First-principles data

An N atom (in C6H16N, which has no bond to the surface; bonded to H and 3 C; donating an H bond to O) of reacted NEt3 (turned into C6H16N (with H from the slab, with no bond to the surface)) on (111) face of TiN with a full O adlayer, one-third H-capped, occupying the positions of the missing next N layer (adsorbate coverage of 1.08 per nm²) was studied in r2SCAN ΔSCF on r2SCAN+rVV10 geometries (remark: not checked against measurements; an idealized termination; other products may be lower), where its initial-state part of the N 1s shift (relative to N bonded to 3 C in gaseous NEt3, after adding the adsorbate-free surface's work function) equals 3.50 eV.
An N atom (in C6H17N3Sn; bonded to 2 C and Sn; accepting an H bond from O; one of 3 alike) of the adsorbed product of the step O-Sn(NMe2)3* + H → O-Sn(NMe2)2(NMeCH2)* + H2 (earlier: Sn(NMe2)4 binds at O-H and loses NMe2 as HNMe2) on silanol-terminated SiO2 (α-cristobalite, (101) face) with 4.9 single ≡Si–OH sites per nm² (adsorbate coverage of 0.61 per nm²) was studied in r2SCAN ΔSCF on r2SCAN+rVV10 geometries (remark: not checked against measurements; the product may have lower forms), where its N 1s XPS binding energy shift due to initial-state effects, relative to N attached to 2 C and Sn in tetrakis(dimethylamino)tin (TDMASn) vapor equals 1.69 eV.